BaPd3As2 (C2/m, #12); DFT (r2SCAN); volume-normalised absorption cross-section of a small spherical particle in water over 400–700 nm: 25 μm²/μm³; volume-normalised absorption cross-section of a small spherical particle in water over 700–1350 nm: 6.9 μm²/μm³
Y9In3C2 (P-3m1, #164); DFT (r2SCAN); volume-normalised absorption cross-section of a small spherical particle in water over 400–700 nm: 15 μm²/μm³; volume-normalised absorption cross-section of a small spherical particle in water over 700–1350 nm: 5.0 μm²/μm³
Mo12Al3Si (Pmmm, #47); DFT (r2SCAN); volume-normalised absorption cross-section of a small spherical particle in water over 400–700 nm: 9.2 μm²/μm³; volume-normalised absorption cross-section of a small spherical particle in water over 700–1350 nm: 3.4 μm²/μm³
HfIr2Pd (P4/mmm, #123); DFT (r2SCAN); volume-normalised absorption cross-section of a small spherical particle in water over 400–700 nm: 8.9 μm²/μm³; volume-normalised absorption cross-section of a small spherical particle in water over 700–1350 nm: 4.8 μm²/μm³
Ca4GaSnN2 (Amm2, #38); DFT (r2SCAN); volume-normalised absorption cross-section of a small spherical particle in water over 400–700 nm: 22 μm²/μm³; volume-normalised absorption cross-section of a small spherical particle in water over 700–1350 nm: 4.7 μm²/μm³
Y4RuIr3 (I4/mmm, #139); DFT (r2SCAN); volume-normalised absorption cross-section of a small spherical particle in water over 400–700 nm: 24 μm²/μm³; volume-normalised absorption cross-section of a small spherical particle in water over 700–1350 nm: 4.6 μm²/μm³
BaLaIn6 (Pmm2, #25); DFT (r2SCAN); volume-normalised absorption cross-section of a small spherical particle in water over 400–700 nm: 14 μm²/μm³; volume-normalised absorption cross-section of a small spherical particle in water over 700–1350 nm: 3.8 μm²/μm³
La3AuN (Cmcm, #63); r²SCAN+rVV10; volume-normalised absorption cross-section of a small spherical particle in water over 400–700 nm: 28 μm²/μm³; volume-normalised absorption cross-section of a small spherical particle in water over 700–1350 nm: 7.5 μm²/μm³
BaIr3Ge2 (P6/mmm, #191); DFT (r2SCAN); volume-normalised absorption cross-section of a small spherical particle in water over 400–700 nm: 22 μm²/μm³; volume-normalised absorption cross-section of a small spherical particle in water over 700–1350 nm: 4.1 μm²/μm³
SrY2Sn9 (P4/mmm, #123); DFT (r2SCAN); volume-normalised absorption cross-section of a small spherical particle in water over 400–700 nm: 11 μm²/μm³; volume-normalised absorption cross-section of a small spherical particle in water over 700–1350 nm: 2.2 μm²/μm³
Mg6Rh5Pt (Immm, #71); DFT (r2SCAN); volume-normalised absorption cross-section of a small spherical particle in water over 400–700 nm: 25 μm²/μm³; volume-normalised absorption cross-section of a small spherical particle in water over 700–1350 nm: 6.1 μm²/μm³
PtAlTe4 (C2/m, #12); r²SCAN+rVV10; volume-normalised absorption cross-section of a small spherical particle in water over 400–700 nm: 17 μm²/μm³; volume-normalised absorption cross-section of a small spherical particle in water over 700–1350 nm: 4.2 μm²/μm³